DFT results

Crystal  Space group  Method  net magnetization [Bohr magnetons per atom]
sodalite-type Ca4Al6O12Te  -  r2SCANh  0.00
KTlBi  No. 12  DFT-r2SCAN  0.00
Mn3Co4Ga  No. 123  DFT-r2SCAN  1.51
BaPtGe  P213  DFT-r2SCAN  0.00
Al2SbP  No. 122  DFT-r2SCAN  0.00
CaRh6Sn4  No. 187  r2SCAN+rVV10  0.00
Sr6PbO8  Fm-3m  DFT-HSE06  0.00
Ba3Lu4O9  No. 146  r2SCAN0  0.00
Hg2In2Te  No. 166  r2SCAN+rVV10  0.00
YPdAu2  No. 123  DFT-r2SCAN  0.00
K2NiF4-type barium orthoplumbate  -  DFT-HSE06  0.00
LiCu2AsS4  I-42m  DFT-HSE06  0.00
Ba6CeO8  No. 225  DFT-r2SCAN  0.00
Zr2Co6C  No. 225  DFT-r2SCAN  0.22
Hg3Te2S  No. 44  r2SCAN+rVV10  0.00
Na2TiTeO6  R3  DFT-HSE06  0.00